DFT results

1. Cd₄Zn₃S₆Se (space group #160): MACE-MPA-0 (machine-learned potential) lowest q = 0 optical phonon frequency ν_opt (minus sign if imaginary) 23.05 1/cm
2. LiPbN (space group #186): DD-r2SCANH calculated band gap 1.97 eV
3. CaMg₂P₂ (space group #164): DFT-PBEsol static dielectric constant ε0 14.9
4. FeCo₅Te₆ (space group #148): DFT-PBEsol density of states N(E) averaged over approximately EF ± 0.4 eV 0.889 states/eV per atom, Hill-averaged shear modulus GH 62.00 GPa, isotropic Young's modulus in the Voigt–Reuss–Hill (VRH) scheme 161.7 GPa, maximum zone-centre phonon frequency ω_max of the modelled cell 245.9 1/cm, CoTe–FeTe mixing energy (P63/mmc endmembers as reference) 3.754 meV atom⁻¹, νH 0.304
5. Cd₄Hg₂S₃Se₃ (space group #8): DFT (r2SCAN) mean Se–neighbor distance (4 nearest neighbors) 2.651 angstrom
6. Na2GeBr2Cl2 (space group Cmmm), +3% uniaxial strain along [010]: PBE0 calculated band gap 4.37 eV
7. BeAg₂SnO₄ (space group #82), in the unit cell of BeAg₂GeO₄: hybrid DFT (HSE06) calculated minimum direct band gap 1.637 eV
8. ZrV₂GaN (space group #63): PET-OMat-S (machine-learned potential) Hill-averaged shear modulus GH 77.91 GPa, isotropic Young's modulus in the Voigt–Reuss–Hill (VRH) scheme 199.6 GPa, maximum zone-centre phonon frequency ω_max of the modelled cell 578.3 1/cm, Zr₃GaN–V₃GaN mixing energy (Cmcm endmembers as reference) 70.09 meV atom⁻¹, νH 0.281, aggregate compressional wave velocity VP 6.175 km s⁻¹
9. Sr₃BSbO₃ (space group #194): DFT-PBEsol calculated band gap 2.22 eV
10. Ag₂CuIn (space group #47): DFT (LDA) mean atomic volume 16.0 A^3/atom
11. AgCuCdGeS₄ (space group #82): PBE0-1/3 calculated band gap 2.96 eV
12. ordered Sn₀.₂₅Si₀.₇₅ (space group #115), at 0.5 gigapascals: PET-MAD-S 1.6 (machine-learned potential) lowest q = 0 optical phonon frequency ν_opt (minus sign if imaginary) 110.3 1/cm
13. TaNb₃TiN₅ (space group #156): DFT-PBEsol lowest q = 0 optical phonon frequency ν_opt (minus sign if imaginary) 93.16 1/cm, phonon-limited basal-plane resistivity at 300 K 28.72 micro-ohm cm, phonon-limited resistivity along the c axis at 300 K 79.53 micro-ohm cm, electron-phonon coupling constant λ 0.239, average distance an electron travels between collisions at 300 K 8.895 nm
14. Rb₂CdO₂ (space group #139): TM mean atomic volume 24.0 A^3/atom
15. LaYInZn (space group #216): DFT-PBEsol mean atomic volume 25.9 A^3/atom
16. Rb₂Mg₂PAs (space group #99): DFT-PBEsol formation enthalpy -0.65 eV per atom